First-principles data

Crystal & Space group & System & Method & Remark & Result & experimental value \\
\hline
hexagonal Ba$_{3}$Sr$_{2}$Al$_{5}$Sn & P$\bar{6}$m2 & neutral tin-on-aluminum antisite (SnAl) (4-fold site), 33-atom cell & r2SCAN meta-GGA & - & avg. 1NN radial relaxation around the defect (+ outward, − inward) 0.098 angstrom; maximum displacement of a host atom from its unrelaxed position 0.155 angstrom & - \\
trigonal Sc$_{3}$RhGa$_{3}$Si$_{2}$ & P31m & - & DFT (PBEsol) & - & average DOS within approximately ±0.4 eV of the Fermi level 0.339 states/eV per atom & - \\
rhombohedral Cs$_{2}$K$_{2}$HgAs$_{2}$ & R$\bar{3}$m & neutral potassium vacancy defect (VK), 28-atom cell, from the pure elements & SevenNet-l3i5 (machine-learned potential) & - & defect formation enthalpy ΔH$_{f}$ 1.1 eV & - \\
cubic BaSnO$_{3}$ & Pm$\bar{3}$m & calcium incorporated on the tin sublattice (CaSn), 1 in 8 & HSE06 hybrid DFT & - & calculated max. energy gap near E$_{F}$ 3.430 eV; calculated HOMO-LUMO gap 0.000 eV & undoped BaSnO3 (perovskite, Pm-3m): band gap 3.1 eV \\
Mn2AsSb & P-6m2 & (11-20) surface, 7.5 Å film & HISS & - & calculated band gap 0.0 eV & - \\
hexagonal Mg$_{3}$YCu$_{3}$ & P6$_{3}$/m & (0001) surface plane, 6.5 Å film & DFT (PBEsol) & doubtful & average DOS within approximately ±0.2 eV of the Fermi level 0.475 states/eV per atom & - \\
tetragonal Ta$_{4}$NbC$_{4}$ & I4/m & (001) surface plane, 4.4 Å film & DFT (PBEsol) & - & electron work function 3.5 eV & - \\
trigonal La$_{2}$Pd$_{3}$NiGa$_{2}$ & P3m1 & hafnium incorporated on the lanthanum sublattice (HfLa) (14-fold site), 1 in 8 & HISS & - & average DOS within approximately ±0.4 eV of the Fermi level 0.435 states/eV per atom & - \\
Zn3Ta2O8 & C2/c & Br substituting for O (site 3 of 4), 1 in 16 & MACE-MPA-0+D3(BJ) (machine-learned potential) & - & substitution energy E$_{sub}$ 3.5 eV & - \\
monoclinic YBiO$_{4}$ & P2/c & (001) surface plane, 5.4 Å film & HISS & - & electron affinity χ 5.2 eV & - \\
orthorhombic HfNb$_{3}$CN$_{2}$ & Imm2 & - & r2SCAN meta-GGA & - & a-axis lattice constant 4.446 angstrom; length of lattice vector b 4.471 angstrom; lattice constant c 8.804 angstrom; calculated density 9.435 g/cm^3; mean nearest-neighbor separation 2.161 angstrom; minimum interatomic distance 2.129 angstrom & - \\
Cd5Hg3Te8 & P-4 & - & DFT (PBEsol) & - & E$_{form}$ -0.3 eV per atom & - \\
orthorhombic Cd$_{2}$BiAsO$_{6}$ & Cmc2$_{1}$ & neutral interstitial cadmium (Cd$_{i}$), 40-atom cell, from the pure elements & DFT (PBEsol) & - & defect formation enthalpy ΔH$_{f}$ 2.8 eV & - \\
AlB2-type TiB$_{2}$ & - & tin incorporated on the titanium sublattice (SnTi), 1 in 8 & WC & doubtful: it includes the strain energy of another functional's geometry & substitution energy E$_{sub}$ 7.5 eV & - \\
orthorhombic CoPSe & Pbca & (001) surface plane, 11.1 Å film & WC & - & electron affinity χ 4.5 eV & - \\
ordered Hf$_{0.8}$Zr$_{0.2}$S$_{0.2}$Te$_{1.8}$ & - & neutral hafnium vacancy defect (VHf) (site 2 of 4) in a sheet, 30-atom cell & GAM & doubtful & electron work function 4.8 eV & - \\
monoclinic ordered Sn$_{0.125}$Si$_{0.875}$C & C2 & - & HSE06 hybrid DFT & - & calculated max. energy gap near E$_{F}$ 2.342 eV; calculated HOMO-LUMO gap 2.342 eV & - \\
trigonal CoSi$_{4}$ & P3$_{1}$21 & iridium incorporated on the cobalt sublattice (IrCo), 1 in 6 & vdW-DF-cx & doubtful: it includes the strain energy of another functional's geometry & substitution energy E$_{sub}$ -0.3 eV & - \\
monoclinic ordered Sn$_{0.75}$Ge$_{0.25}$Se & P2/c & (110) surface plane, 10.5 Å film & DFT (PBEsol) & - & VBM depth below vacuum 4.2 eV & - \\
FePd2O6 & - & neutral Pd-on-Fe antisite in a sheet, 36-atom cell, from the pure elements & DFT-LDA & doubtful: it includes the strain energy of another functional's geometry & defect formation enthalpy ΔH$_{f}$ 1.9 eV & - \\
trigonal VW$_{3}$CN$_{3}$ & P3m1 & neutral interstitial nitrogen (N$_{i}$), 32-atom cell, from the pure elements & SevenNet-0 (machine-learned potential) & - & defect formation enthalpy ΔH$_{f}$ 3.3 eV & - \\
monoclinic YPd$_{4}$Zn$_{8}$ & C2/m & neutral zinc vacancy defect (VZn) (site 1 of 4), 26-atom cell & SG4 & - & average DOS within approximately ±0.4 eV of the Fermi level 0.433 states/eV per atom & - \\
trigonal CdGa$_{2}$SiO$_{6}$ & P$\bar{3}$m1 & neutral gallium vacancy defect (VGa), 40-atom cell & BLYP+D3 & - & calculated max. energy gap near E$_{F}$ 0.730 eV; calculated HOMO-LUMO gap 0.000 eV & - \\
orthorhombic Mn$_{3}$Al$_{3}$SiGe$_{2}$ & Fmm2 & - & r2SCAN meta-GGA & - & calculated density 6.208 g/cm^3; mean nearest-neighbor separation 2.471 angstrom; a-axis lattice constant 4.333 angstrom; length of lattice vector b 13.00 angstrom; lattice constant c 7.961 angstrom; average distance d$_{avg}$ from Si to the 14 nearest atoms 2.702 angstrom & - \\